Compound; Symmetry; Method; Volume per atom [A^3/atom]
B2HfIr5Sc2; P4/mbm; r2SCAN; 14
HgI8Sr4; Cm; r²SCAN+rVV10; 47